Computed values

alpha-cristobalite SiO₂ (101) surface, single silanol coverage 4.9 /nm², reaction O-GaEt2* + O3 → O-GaEt(CH2CH2-OOOH)* (oxidant's insertion; following O-H* + GaEt3 → O-GaEt2* + C2H6; the grafted Ga is bonded to one O and one OH of the surface), 1.63 nm² surface cell
functional: r²SCAN+rVV10
C-O distance at the transition state (a bond that the reaction forms): 3.40 Å
H-O distance at the transition state (a bond that the reaction forms): 1.24 Å
C-H distance at the transition state (a bond that the reaction breaks): 1.30 Å
lower bound on the transition state's imaginary frequency: 771 cm-1